Simulation summary

In$_4$GaP$_2$As$_3$ (No. 160) by PBEsol → atomic volume 26.0 A^3/atom